Calculated properties

Formula, System, Functional, Remark, Result
"loss of one H atom from adsorbed N₂H₄ to the Ru(0001) surface, leaving NH₂NH* and H*, at a CH₂CHCHCH₂ precoverage of 2.0 per nm²", 1.02 nm² cell, rev-vdW-DF2, this method missed its lab check on clean surfaces' barriers; any barrier to entering the layer is left out, saddle-point energy with respect to the gaseous reactant -0.41 eV
O₂(ads) → 2 O(ads) on Cp-covered Ir(111) (1.2 Cp nm⁻²), 1.61 nm² cell, r²SCAN+rVV10//rev-vdW-DF2, the same calculation in rev-vdW-DF2 missed its lab check on clean surfaces' barriers; any barrier to entering the layer is left out, saddle-point energy with respect to the gaseous reactant -1.37 eV
reaction Rh(Me-amd)(CO)2* → Rh(Me-amd)(CO)* + CO* on Rh(111) precovered with 23.5 B per nm², "1.57 nm² cell, Me-amd: N,N'-dimethylacetamidinate", rev-vdW-DF2, this method missed its lab check on clean surfaces' barriers; the layer has a lower arrangement that the search missed; the surface itself rearranges; the search may have missed a lower arrangement of the layer, "saddle-point energy with respect to the gaseous reactant -1.53 eV; coverage-induced shift of the transition-state energy from its clean-surface value, both relative to the gas phase 1.84 eV"
surface step Mo(C₆H₆)(CO)₃* → Mo(cyclo[CCHCHCHCHCH])(CO)₃* + H* on an Mo(110) surface pre-dosed with 9.1 CO per nm², 1.75 nm² cell, r²SCAN+rVV10//rev-vdW-DF2, "the same calculation in rev-vdW-DF2 missed its lab check on clean surfaces' barriers; the barrier may be too high, as the path starts above the reactants' lowest state; any barrier to entering the layer is left out", saddle-point energy with respect to the gaseous reactant -2.39 eV